r²SCAN with spin–orbit coupling gives holes in MgHg2Se3 in Imm2 (remark: The undoped crystal's own electrons and holes change the coefficient by 10 μV/K or more up to 10¹⁸ per cm³ at 600 K and up to 10¹⁹ at 900 K, and the second set's often at heavier doping and lower temperature too. Those values, of which some even have their sign reversed, hang on the gap, and on giving electrons and holes the same relaxation time. r2SCAN usually makes a gap too narrow. HSE06 gives these bands a gap of 0.88 eV) a thermoelectric power at 600 K and a carrier density of 1e+18 cm⁻³ of 457 μV/K, a thermoelectric power at 600 K and a carrier density of 1e+19 cm⁻³ of 420 μV/K, a thermoelectric power at 600 K and a carrier density of 1e+20 cm⁻³ of 239 μV/K and a thermoelectric power at 600 K and a carrier density of 1e+21 cm⁻³ of 102 μV/K.
r²SCAN+rVV10 predicts that SnO (tin oxide) in Pmn21, No. 31 (at a temperature of 300 K) has a median mean free path of heat carriers of 120 nm, a median speed of heat-carrying phonons of 2.1 km s⁻¹ and a median τph (heat carriers) of 48 ps.
r²SCAN+U+rVV10 predicts that NiSO4 in P21/m (at 600 K) has a lattice contribution to the thermal conductivity along a within one grain of size 100 nm of 4.1 W/mK, a b-axis lattice thermal conductivity of a single 100 nm grain of 2.8 W/mK and a single-grain lattice thermal conductivity κl (c axis, 100 nm grain) of 0.94 W/mK.
r2SCAN predicts that NaCaVO4 (sodium calcium vanadium oxide) in Cmcm, No. 63 has a percentage lattice strain Δa/a at 1% volume dilatation of 0.37, a percent change in lattice parameter b per 1% change in volume of 0.37 and a % change in c per 1% change in cell volume of 0.26.
r²SCAN+rVV10 and r²SCAN predicts that ordered Sr0.5Ca0.5S in R-3m, No. 166 has a Fröhlich α (electrons) of 1.60, an electron-polaron binding energy Eb of 65 meV, a polaron mass for electrons of 0.58 m_e, a valence-band Fröhlich constant of 2.10, a binding energy E_pol of a hole polaron of 86 meV and a m* (hole polaron) of 1.2 m_e.
r²SCAN+U gives Mn4SiO7 in P63 (at 300 K) a lattice contribution to the thermal conductivity parallel to a of 3.1 W/mK, a κL along b of 3.1 W/mK and a phonon thermal conductivity parallel to c of 6.6 W/mK.
r²SCAN+U+rVV10 predicts that K2Mn3Cl8 (potassium manganese chloride) in C2/m, No. 12 has an isochoric specific heat capacity (298 K) of 0.585 kJ/(kg K).
r²SCAN with spin–orbit coupling gives holes in Cu2HgSiSe4 in Pmn21 (remark: The undoped crystal's own electrons and holes change the coefficient by 10 μV/K or more up to 10¹⁹ per cm³ at 600 K and up to 10²⁰ at 900 K, and the second set's often at heavier doping and lower temperature too. Those values, of which some even have their sign reversed, hang on the gap, and on giving electrons and holes the same relaxation time. r2SCAN usually makes a gap too narrow. HSE06 gives these bands a gap of 1.01 eV) a thermoelectric power at 600 K and a carrier density of 1e+18 cm⁻³ of -119 μV/K, a thermoelectric power at 600 K and a carrier density of 1e+19 cm⁻³ of 375 μV/K, a thermoelectric power at 600 K and a carrier density of 1e+20 cm⁻³ of 263 μV/K and a thermoelectric power at 600 K and a carrier density of 1e+21 cm⁻³ of 120 μV/K.